DFT results

* 3C-SiC, Mn at the Si position (MnSi), 1×10^20 uncharged defects per cm³, each with 3 unpaired electrons: r²SCAN + T-matrix and Boltzmann transport (remark: this method missed its lab check; leaves out scattering by the defect's spin or reorientation; rough, as its electronic state depends on the k-points; rough, as an atom is too loosely held to be harmonic; sensitive to a small gap between the defect's levels) avg. phonon-defect scattering rate (ΔIFC only, f = 2 THz) 510 ns⁻¹, avg. phonon-defect scattering rate (ΔIFC only, f = 3 THz) 230 ns⁻¹, avg. phonon-defect scattering rate (ΔIFC only, f = 4 THz) 180 ns⁻¹, avg. phonon-defect scattering rate (ΔIFC only, f = 6 THz) 140 ns⁻¹, avg. phonon-defect scattering rate (ΔIFC only, f = 8 THz) 140 ns⁻¹, avg. phonon-defect scattering rate (ΔIFC only, f = 12 THz) 66 ns⁻¹